Computed values

Task: estimate the DFT (r2SCAN) result for ScInO3 (space group Pnma).
Answer: average net Bader charge per Sc atom 2.09 e, average net Bader charge per In atom 1.96 e and average net Bader charge per O atom -1.35 e

Q: What does r²SCAN+rVV10 give for C8H16N2O8S2 (space group P-1)?
A: The average net Bader charge per C atom is 0.93 e, the average net Bader charge per H atom is 0.32 e, the average net Bader charge per O atom is -1.26 e, the average net Bader charge per N atom is -1.14 e and the average net Bader charge per S atom is -0.04 e.